Calculations on the reactant complex of the gas-phase protolysis NiCl2 + HI → NiClI + HCl (triplet) with ωB97M-V//ωB97X-D3(BJ) (remark: not checked against measurements) yield an enthalpy at 298 K relative to the separated reactants of -41.4 kJ/mol.
With PW6B95-D3(BJ)//ωB97X-D3(BJ), we obtain for the product complex of the gas-phase ligand exchange Co(Me-amd)2 + AlCl3 → Co(Me-amd)Cl + Al(Me-amd)Cl2 (quartet; Me-amd: N,N'-dimethylacetamidinate) (remark: not checked against measurements) an enthalpy at 298 K relative to the separated reactants of -274.9 kJ/mol.